DFT results

Al1 B1 O8 V2 (I$\bar{4}$); DFT-r2SCAN; energy of formation -2.7 eV per atom
MgBrF5 (Imma); DFT-PBE; energy of formation -2.0 eV per atom
chalcopyrite MgGeP$_2$; DFT-r2SCAN; energy of formation -0.4 eV per atom
Ca3 Co1 O12 Tc4 (Pm); r2SCAN+U; energy of formation -2.3 eV per atom
Ca1 Cl4 Mn1 (I4$_1$/a); r2SCAN+U; energy of formation -2.1 eV per atom
Ca2 Sn1 (Pnma); DFT-PBE; energy of formation -0.7 eV per atom
Fe1 Mn2 S3 (P6$_3$22); DFT-r2SCAN; energy of formation -0.9 eV per atom
Li4 O12 Pt5 (C2/c); DFT-r2SCAN; energy of formation -1.1 eV per atom